First-principles data

Within PBEsol, Y3Au2Cu3 (P-62m) is found to have a formation energy of -0.44 eV/atom.
Within r2SCAN, Pd2Co3Pt2Ni (I-4m2) ((100) in-plane biaxial strain of +1.5%) is found to have a lattice constant c of 14.80 Å, a density of 13.09 g/cm³, a mean distance to the nearest neighbour of 2.616 Å, a shortest distance from Ni to its first shell of neighbours of 2.615 Å, a longest distance from Ni to its first shell of neighbours of 2.684 Å and a strain normal to the (100) plane of -2.411 %.
SrPtSn2Ge (I4mm) (lattice fixed to that of SrNiSn2Ge) was studied in r²SCAN+rVV10, where its density of states within about 0.2 eV of the Fermi level equals 0.239 states/eV per atom.
Sn2Si4C5Ge (Pmm2) was studied in LDA, where its density of states within about 0.4 eV of the Fermi level equals 0.066 states/eV per atom.
Pb5CdSn2Te8 (Cm) was studied in N12, where its mean electron effective mass equals 0.23 m_e.
Within r2SCAN, W3MoSi2 (Fmm2) is found to have a volume of 14.4 Å³/atom.
Within PET-OMAD-S (machine-learned potential), BrI (F-43m) (remark: doubtful: it includes the strain energy of another functional's geometry) is found to have a formation energy of 0.33 eV/atom. Experimentally, BrI (Cmc21) has a formation enthalpy of -10.5 kJ/mol (298 K).
Within r2SCAN, Ba2AuAg3Ge4 (P-4m2) (at 6 GPa) is found to have a volume of 21.4 Å³/atom.
InAl2B2As5 (P1) (P1 site ordering, fraction of unlike pairs = 50%) was studied in r2SCAN, where its volume equals 19.9 Å³/atom.
Within LDA, BaMgO2 (P4/nmm) is found to have a mean electron effective mass of 0.47 m_e.
In2AlPSb2 (F222) was studied in PET-OMAD-S (machine-learned potential), where its formation energy equals 0.04 eV/atom.
Within r²SCAN+D3(BJ), Sn2ZrSeTe5 (P3m1) is found to have a volume of 31.0 Å³/atom.
Within HSE06, SiSeS (P2/m) (remark: doubtful: it includes the strain energy of another functional's geometry) is found to have a formation energy of -0.20 eV/atom.
Within WC+SOC, α-Ti (P63/mmc) is found to have a density of states within about 0.2 eV of the Fermi level of 1.168 states/eV per atom and a mean Fermi velocity of 2.450 10⁵ m/s.
Within r2SCAN, NaTlZn2P2 (P-3m1) is found to have an elastic constant C13 of 16.63 GPa, an elastic constant C33 of 50.41 GPa, an elastic constant C44 of 18.16 GPa, a Poisson's ratio (Hill average) of 0.241, a longitudinal speed of sound in a polycrystal of 4.044 km/s and a transverse speed of sound in a polycrystal of 2.363 km/s.
Within HSEsol, InGaAlTe4 (P-421m) (P-4 site ordering, fraction of unlike pairs = 33%) is found to have a theoretical band gap of 0.00 eV.
Within HSE06+D3, Bi2Sb2STe5 (R3m) (+2% strain along the [11-20] axis, no transverse cell relaxation) is found to have a theoretical smallest direct gap of 0.747 eV, an energy relative to the unstrained cell of 2.534 meV/atom and a uniaxial stress, positive in tension of 1.403 GPa.
Within PBEsol, SrMg3SiN4 (Cm) is found to have a shear modulus (Hill average) of 72.81 GPa, a Young's modulus (Hill average) of 180.7 GPa, a Poisson's ratio (Hill average) of 0.241, a longitudinal speed of sound in a polycrystal of 7.702 km/s and a transverse speed of sound in a polycrystal of 4.502 km/s.
HfTa2TiO8 (P2/m) was studied in vdW-DF2 (remark: doubtful: it includes the strain energy of another functional's geometry), where its formation energy equals -3.30 eV/atom.
La2PAs (Imma) was studied in PBEsol, where its volume equals 27.6 Å³/atom.
UBi2O6 (P-3m1) ((0001) in-plane biaxial strain of +1.5%) was studied in PBEsol+SOC, where its energy relative to the unstrained cell equals 4.558 meV/atom and its mean in-plane stress, positive in tension equals 3.479 GPa.
HfO2 (Pa-3) (on the lattice of PtO2) was studied in vdW-DF, where its mean electron effective mass equals 0.58 m_e.
La4SbP2Te (P2/m) (lattice fixed to that of La4SbP2Se) was studied in HSE06, where its density of states within about 0.2 eV of the Fermi level equals 0.263 states/eV per atom, its shear modulus (Hill average) equals 43.59 GPa, its Young's modulus (Hill average) equals 110.6 GPa, its Poisson's ratio (Hill average) equals 0.269, its longitudinal speed of sound in a polycrystal equals 4.751 km/s and its transverse speed of sound in a polycrystal equals 2.670 km/s.
Ti4RuAu (P4/mmm) was studied in vdW-DF-cx, where its density of states within about 0.2 eV of the Fermi level equals 0.620 states/eV per atom.
Ga4AlP2As3 (Imm2) (+1.2% biaxial strain in the (010) plane) was studied in r2SCAN, where its longest distance from Ga to its first shell of neighbours equals 2.463 Å and its strain normal to the (010) plane equals -0.600 %.
Cu6Sn (R-3m) was studied in PET-OMAD-S (machine-learned potential), where its elastic constant C11 equals 215.3 GPa, its elastic constant C12 equals 99.47 GPa, its elastic constant C13 equals 84.83 GPa, its elastic constant C33 equals 185.9 GPa and its elastic constant C44 equals 25.91 GPa.
CaZrTi2O7 (C2) was studied in optB86b-vdW, where its hole mass (harmonic mean over directions) equals 2.141 m_e.
FeRhAu (P4/nmm) was studied in LDA (remark: doubtful: it includes the strain energy of another functional's geometry), where its formation energy equals 0.09 eV/atom.
Within vdW-DF, Ti3Ru (P4/mmm) (remark: doubtful: it includes the strain energy of another functional's geometry) is found to have a formation energy of -0.36 eV/atom.
Within BEEF-vdW, In3Al2N2As3 (R3m) (+2.4% biaxial strain in the (0001) plane) is found to have a density of states within about 0.2 eV of the Fermi level of 0.074 states/eV per atom.
CuAlSnSe4 (Imma) was studied in r2SCAN, where its mean electron effective mass equals 0.13 m_e.
VRh3 (P63/mmc) was studied in BLYP, where its density of states within about 0.2 eV of the Fermi level equals 0.668 states/eV per atom.